DFT results

cubic In2O3, Zn_{In}-H_{i} associate, charge +1, spin 1/2, on the In site with 6 O at a mean 2.19 Å, about C1 symmetry, nucleus: In with 6 O at 2.13 to 2.29 Å, 4.79 Å from the atom with the most spin by PBEsol on HSE06 geometries (remark: the isotropic part lacks core polarization) => isotropic hyperfine coupling constant a_iso for ¹¹⁵In -65.7 MHz, anisotropic ¹¹⁵In hyperfine interaction constant b (A∥ = a + 2b) 2.82 MHz
InGaZnO4 in #10, V_{Ga}, Ga and Zn ordered in rows, charge 0, spin 1/2, about C1 symmetry, nucleus: In with 6 O at 2.13 to 2.22 Å, 4.74 Å from the atom with the most spin by PBEsol on HSE06 geometries (remark: the state is in doubt; the isotropic part lacks core polarization) => isotropic hyperfine coupling constant a_iso for ¹¹⁵In -8.44 MHz, anisotropic ¹¹⁵In hyperfine interaction constant b (A∥ = a + 2b) -0.24 MHz